DFT results

Fe2Ga5Si (Pnnm)
functional: r2SCAN
magnetic moment per atom: 0.1 Bohr magnetons per atom

Ti2TaO6 (C2/m)
functional: r2SCAN+U
modulus of rigidity (G): 137 GPa
E-modulus: 347 GPa

MgZn3O4 (P-4m2)
functional: the study of doping limits (r2SCAN, against HSE06's band edges)
p-type pinning energy relative to the VBM: 0.13 eV
E_C − E_F at the n-type doping limit: -1.68 eV

RbGaH3 (P-62m)
functional: r2SCAN
r2SCAN electronic dielectric constant: 2.76

Hf2ZrNbWC5 (P63mc)
functional: r2SCAN
heat of formation: -0.8 eV atom⁻¹

Ta10Ni2Rh3 (Pnnm), (011) surface, nonmagnetic calculation
functional: r2SCAN
specific surface energy: 2.8 J/m^2

niobium diarsenide (C2/m)
functional: r2SCAN
density: 7.38 g/cm^3
formation energy with respect to competing phases: -80 meV per atom
cohesive energy E_c: 4.67 eV atom⁻¹
total density of states (TDOS) at E_F: 0.07 per eV per atom
expt.: density = 7.41 g/cm³ (monoclinic)

Cu2SiO3 (P-42m)
functional: HSE06
calculated E_gap: 3.3 eV

NaNbN2 (R3)
functional: HSE06
calculated minimum direct band gap: 3.29 eV

Zr4TiAgIn2 (I4/mcm), (101) surface
functional: r2SCAN
specific surface energy: 1.6 J/m^2

Bi2B3Br3 (P1), nonmagnetic calculation
functional: r2SCAN+rVV10
density: 5.21 g/cm^3
cohesive energy E_c: 3.94 eV atom⁻¹

Zr4SnB2N2 (P-6m2), (10-13) surface
functional: PBEsol
specific surface energy: 1.9 J/m^2

LiMg2AlF8 (P-421m)
functional: r2SCAN
volume: 10 Å³/atom

BeSi4O9 (Aem2)
functional: HSE06
calculated E_gap: 7.6 eV

Nb5Co (Cmmm), (111) surface, no spin
functional: r2SCAN
vacuum work function: 4.0 eV

CsRbTe (F-43m)
functional: r2SCAN+rVV10
density: 3.50 g/cm^3
formation energy with respect to competing phases: 47 meV per atom
cohesive energy E_c: 2.57 eV atom⁻¹